Calculated properties

tetragonal W3ReO12 [I4mm, No. 107] by WC => mean atomic volume 13.7 Å3/atom